Calculated properties

## BaSbSe2I (space group Pnma)
r²SCAN+rVV10 results
compression modulus: 30 GPa

## Cs2TlBiF6 (space group Fm-3m)
HSE06 hybrid DFT results
electronic part of the relative permittivity (εel): 2.57
lowest optical phonon frequency: -72 cm-1
phonon ω_max: 451 cm-1